Crystal	Symmetry	System	expt.	Functional	Remark	Result
rhombohedral W3Mo3Co7	R3m	-	-	EAM (force field)	-	bulk modulus B 208 GPa
B20 CoSi	-	+1.5% (111) biaxial strain	unstrained CoSi (FeSi type (B20), P213): a = 4.447 Å (X-ray diffraction); unstrained CoSi (cubic, P213): density = 6.6 g/cm³	DFT (PBE)	-	cell parameter a 4.458 Å; density ρ 6.525 g/cc; ⟨dNN⟩ 2.326 Å; shortest Si–X distance (X in the first shell) 2.296 Å; longest Si–X distance (X = first-shell neighbor) 2.789 Å; perpendicular strain ε⊥ along the (111) normal -1.031 %
orthorhombic B5Sb3As2	Imm2	-	-	LAK	-	computed direct gap Eg,dir 1.202 eV
MoSnSSe3	-	atomically thin sheet	-	DFT (PBEsol)	-	mean density of states in a window of roughly ±0.2 eV centred on EF 0.452 states/eV per atom
tetragonal Cs2ClBr	P4/mmm	-3% (001) biaxial strain	-	r2SCAN meta-GGA	-	effective mass of electrons 0.48 m₀
monoclinic ZrTa7C8	P2/m	P = 7.5 GPa	-	r2SCAN meta-GGA	-	mean density of states in a window of roughly ±0.4 eV centred on EF 0.294 states/eV per atom
monoclinic HfTi2IrSi4	Pm	-3% (001) biaxial strain	-	DFT (PBEsol)	-	longest Ti–X distance (X = first-shell neighbor) 2.778 Å; perpendicular strain ε⊥ along the (001) normal 4.350 %
rhombohedral NaTiS2	R-3m	-	-	DFT (PBE)	-	mean density of states in a window of roughly ±0.2 eV centred on EF 0.576 states/eV per atom; ⟨vF⟩ 3.290 10⁵ m/s
ZnSn3O4	I4mm	-1% uniaxial strain along [001]	-	PBE+U+D3(BJ)-ATM	-	effective mass of electrons 0.34 m₀
orthorhombic IrCo2Ni	Pmm2	-	-	DFT (PBE)	-	density ρ 12.76 g/cc; ⟨dNN⟩ 2.535 Å; cell parameter a 2.609 Å; cell length b 4.157 Å; c 4.427 Å; average of the 12 shortest interatomic distances from the Ir site 2.576 Å
KCoF3	P4/mmm	+0.8% uniaxial strain along [110]	-	DFT (PBEsol)	-	average transverse strain -0.254 %
monoclinic SnGeSiO6	P2	-	-	MACE-MPA-0 (machine-learned potential)	without LO-TO splitting	highest optical phonon frequency at Γ 1029 1/cm